Relaxed structures from a DFT study of B on Ga's site next to O on As's site in GaAs (F-43m)

They can include metastable forms, forms that only their symmetry keeps from distorting, and reference structures, such as a clean host or a free molecule. Many lattices were held, and may come from another functional. Learned potentials proposed many of the starting structures, and made any amorphous part.

A supercell with the defect (31 As, 1 B, 31 Ga and 1 O atoms, charge +1), relaxed in r2SCAN:
64
Lattice="0 0 -11.3358 11.3362 0 0 0 -11.3362 0" pbc="T T T"
Ga 5.729 -11.311 -11.305
Ga 8.458 -8.436 -11.31
Ga 5.608 -5.578 -11.307
Ga 0.092 -5.635 -11.217
Ga 11.046 -11.065 -11.068
As 4.206 -1.483 -10.116
As 1.565 -4.124 -10.045
As 1.446 -9.883 -9.915
As 7.111 -9.904 -9.877
As 4.235 -7.054 -9.898
As 9.924 -7.076 -9.902
As 7.114 -4.25 -9.92
As 9.935 -1.486 -9.877
Ga 5.609 -2.863 -8.589
Ga 2.83 -0.076 -8.584
Ga 5.643 -8.493 -8.496
Ga 11.319 -8.487 -8.461
Ga 8.49 -5.686 -8.484
Ga 2.749 -5.633 -8.536
Ga 0.092 -2.954 -8.532
Ga 8.512 -0.01 -8.475
As 4.216 -9.953 -7.122
As 9.941 -9.943 -7.052
As 7.069 -7.1 -7.071
As 4.236 -4.272 -7.115
As 9.923 -4.27 -7.092
As 1.422 -1.442 -7.118
As 7.031 -1.432 -7.142
As 1.439 -7.129 -7.042
Ga 5.666 -11.321 -5.705
Ga 8.509 -8.503 -5.67
Ga 5.643 -5.675 -5.677
Ga 11.318 -5.712 -5.682
Ga 8.459 -2.86 -5.732
Ga 2.862 -2.817 -5.714
Ga 0.068 -0.01 -5.664
Ga 2.83 -8.581 -5.59
As 7.067 -9.899 -4.271
As 1.446 -4.256 -4.288
As 7.111 -4.294 -4.266
As 4.32 -1.462 -4.283
As 9.875 -1.38 -4.308
As 9.939 -7.121 -4.227
As 4.216 -7.048 -4.218
As 1.478 -10.074 -4.096
Ga 11.047 -3.101 -3.106
Ga 8.468 -11.319 -2.85
Ga 5.728 -2.865 -2.859
Ga 0.067 -8.507 -2.824
Ga 5.666 -8.465 -2.849
Ga 8.512 -5.697 -2.825
Ga 2.829 -5.586 -2.759
Ga 3.044 -0.149 -2.684
As 9.874 -9.861 -1.453
As 4.321 -9.887 -1.372
As 1.421 -7.051 -1.393
As 7.03 -7.027 -1.402
As 4.205 -4.052 -1.351
As 7.097 -1.399 -1.436
As 9.935 -4.293 -1.349
O 2.564 -1.509 -1.322
B 3.305 -2.274 -0.558
Ga 2.862 -8.455 -0.018
Ga 8.487 -2.811 -0.024

A supercell with the defect (31 As, 1 B, 31 Ga and 1 O atoms, charge +1), relaxed in HSE06:
64
Lattice="0 0 -11.3358 11.3362 0 0 0 -11.3362 0" pbc="T T T"
Ga 5.723 -11.311 -11.301
Ga 8.458 -8.435 -11.312
Ga 5.611 -5.58 -11.303
Ga 0.095 -5.631 -11.213
Ga 11.035 -11.05 -11.053
As 1.576 -4.113 -10.057
As 4.2 -1.49 -10.121
As 1.448 -9.876 -9.91
As 7.111 -9.904 -9.877
As 4.236 -7.054 -9.897
As 9.925 -7.074 -9.902
As 7.117 -4.248 -9.921
As 9.931 -1.484 -9.873
Ga 5.608 -2.866 -8.594
Ga 2.829 -0.078 -8.586
Ga 5.644 -8.494 -8.495
Ga 11.32 -8.484 -8.457
Ga 8.494 -5.684 -8.482
Ga 2.745 -5.63 -8.54
Ga 0.097 -2.955 -8.538
Ga 8.509 -0.01 -8.47
As 4.216 -9.954 -7.124
As 9.938 -9.941 -7.05
As 7.069 -7.097 -7.071
As 4.236 -4.273 -7.116
As 9.928 -4.265 -7.093
As 1.419 -1.44 -7.119
As 7.027 -1.435 -7.143
As 1.441 -7.126 -7.042
Ga 5.667 -11.323 -5.705
Ga 8.507 -8.501 -5.667
Ga 5.643 -5.674 -5.676
Ga 11.321 -5.711 -5.682
Ga 8.458 -2.857 -5.733
Ga 2.863 -2.815 -5.716
Ga 0.067 -0.007 -5.663
Ga 2.832 -8.581 -5.591
As 7.066 -9.9 -4.27
As 1.451 -4.259 -4.291
As 7.112 -4.293 -4.266
As 4.32 -1.462 -4.284
As 9.872 -1.378 -4.309
As 9.939 -7.119 -4.227
As 4.216 -7.047 -4.217
As 1.481 -10.074 -4.096
Ga 11.037 -3.116 -3.119
Ga 5.724 -2.87 -2.86
Ga 8.464 -11.323 -2.846
Ga 0.068 -8.507 -2.826
Ga 5.665 -8.466 -2.848
Ga 8.51 -5.699 -2.822
Ga 2.831 -5.587 -2.754
Ga 3.046 -0.153 -2.683
As 9.871 -9.86 -1.455
As 4.318 -9.887 -1.371
As 1.418 -7.05 -1.392
As 7.028 -7.028 -1.401
As 7.088 -1.399 -1.435
As 9.931 -4.294 -1.349
As 4.206 -4.056 -1.345
O 2.579 -1.52 -1.331
B 3.308 -2.283 -0.559
Ga 2.863 -8.452 -0.018
Ga 8.486 -2.806 -0.026

A supercell with the defect (31 As, 1 B, 31 Ga and 1 O atoms, charge +1), relaxed in PBEsol:
64
Lattice="0 0 -11.3358 11.3362 0 0 0 -11.3362 0" pbc="T T T"
Ga 5.726 -11.316 -11.299
Ga 8.458 -8.434 -11.312
Ga 5.609 -5.579 -11.306
Ga 0.105 -5.628 -11.211
Ga 11.035 -11.051 -11.06
As 1.599 -4.101 -10.069
As 4.2 -1.492 -10.118
As 1.447 -9.875 -9.909
As 7.112 -9.904 -9.875
As 4.236 -7.053 -9.897
As 9.927 -7.07 -9.904
As 7.117 -4.248 -9.922
As 9.937 -1.49 -9.872
Ga 5.609 -2.864 -8.591
Ga 2.83 -0.08 -8.586
Ga 5.642 -8.495 -8.496
Ga 11.316 -8.485 -8.459
Ga 8.492 -5.685 -8.484
Ga 2.749 -5.63 -8.539
Ga 0.106 -2.957 -8.541
Ga 8.514 -0.011 -8.474
As 4.213 -9.953 -7.125
As 9.937 -9.941 -7.051
As 7.065 -7.097 -7.073
As 4.236 -4.274 -7.116
As 9.929 -4.266 -7.1
As 1.419 -1.441 -7.119
As 7.026 -1.432 -7.144
As 1.441 -7.125 -7.045
Ga 5.662 -11.322 -5.705
Ga 8.503 -8.501 -5.671
Ga 5.642 -5.674 -5.674
Ga 11.316 -5.711 -5.684
Ga 8.459 -2.858 -5.736
Ga 2.861 -2.818 -5.716
Ga 0.069 -0.004 -5.664
Ga 2.83 -8.582 -5.588
As 7.061 -9.898 -4.273
As 1.447 -4.262 -4.294
As 7.113 -4.294 -4.266
As 4.32 -1.468 -4.282
As 9.868 -1.374 -4.315
As 9.935 -7.12 -4.23
As 4.213 -7.046 -4.217
As 1.484 -10.076 -4.093
Ga 11.036 -3.109 -3.118
Ga 8.462 -11.319 -2.851
Ga 5.726 -2.87 -2.855
Ga 0.068 -8.505 -2.83
Ga 5.662 -8.466 -2.849
Ga 8.514 -5.696 -2.823
Ga 2.831 -5.584 -2.753
Ga 3.045 -0.158 -2.676
As 9.867 -9.854 -1.46
As 4.321 -9.889 -1.366
As 1.418 -7.05 -1.393
As 7.025 -7.026 -1.403
As 7.092 -1.399 -1.435
As 9.937 -4.298 -1.345
As 4.202 -4.052 -1.342
O 2.557 -1.515 -1.319
B 3.29 -2.29 -0.544
Ga 2.862 -8.454 -0.017
Ga 8.49 -2.808 -0.026

A supercell with the defect (31 As, 1 B, 31 Ga and 1 O atoms, charge +1), relaxed in RPBE:
64
Lattice="0 0 -11.3358 11.3362 0 0 0 -11.3362 0" pbc="T T T"
Ga 5.712 -11.326 -11.291
Ga 8.473 -8.43 -11.323
Ga 5.608 -5.573 -11.313
Ga 0.124 -5.607 -11.227
Ga 11.087 -11.089 -11.104
As 1.636 -4.045 -10.126
As 4.17 -1.507 -10.124
As 1.463 -9.889 -9.912
As 7.118 -9.904 -9.886
As 4.245 -7.054 -9.902
As 9.948 -7.057 -9.914
As 7.122 -4.244 -9.925
As 9.947 -1.487 -9.884
Ga 2.764 -5.602 -8.567
Ga 0.125 -2.943 -8.563
Ga 5.608 -2.856 -8.597
Ga 2.84 -0.089 -8.578
Ga 5.651 -8.496 -8.498
Ga 11.33 -8.484 -8.474
Ga 8.503 -5.68 -8.489
Ga 8.522 -0.007 -8.481
As 4.216 -9.952 -7.125
As 9.945 -9.933 -7.059
As 1.453 -7.107 -7.063
As 7.073 -7.092 -7.077
As 4.246 -4.268 -7.116
As 9.949 -4.256 -7.113
As 1.419 -1.438 -7.111
As 7.024 -1.423 -7.142
Ga 0.069 -11.329 -5.663
Ga 5.651 -11.32 -5.689
Ga 8.51 -8.496 -5.675
Ga 5.651 -5.671 -5.672
Ga 11.33 -5.697 -5.685
Ga 2.866 -2.817 -5.712
Ga 8.474 -2.846 -5.74
Ga 2.835 -8.577 -5.593
As 7.065 -9.897 -4.274
As 1.463 -4.258 -4.281
As 7.119 -4.283 -4.267
As 4.297 -1.464 -4.255
As 9.881 -1.366 -4.304
As 9.944 -7.112 -4.238
As 4.216 -7.045 -4.217
As 1.49 -10.08 -4.09
Ga 11.088 -3.065 -3.081
Ga 8.459 -11.321 -2.848
Ga 0.069 -8.506 -2.841
Ga 5.652 -8.482 -2.85
Ga 8.522 -5.69 -2.827
Ga 5.713 -2.877 -2.844
Ga 2.841 -5.591 -2.744
Ga 2.973 -0.208 -2.626
As 9.881 -9.865 -1.468
As 4.298 -9.916 -1.37
As 1.419 -7.059 -1.396
As 7.024 -7.028 -1.411
As 7.084 -1.401 -1.433
As 9.947 -4.287 -1.348
As 4.173 -4.045 -1.327
O 2.366 -1.583 -1.252
B 3.136 -2.356 -0.477
Ga 2.866 -8.458 -0.017
Ga 8.493 -2.805 -0.03
